Computed values

Q: What does HSE06 give for an As dangling bond backed by one each of As, Ga and In, with Se in the As position, near the interface of Al2O3 on As-terminated In0.5Ga0.5As(001) (in the In0.5Ga0.5As layer, 1.3 Å from its lower arsenic-terminated (001) boundary with Al2O3 (interface 2)) (remark: one site in one model; one charge is only metastable; this method missed its lab check)?
A: The ε(0/-1) − E_VBM, In0.5Ga0.5As is 0.94 eV, the ε(0/-2) − E_VBM, In0.5Ga0.5As is 0.82 eV and the ε(-1/-2) − E_VBM, In0.5Ga0.5As is 0.71 eV.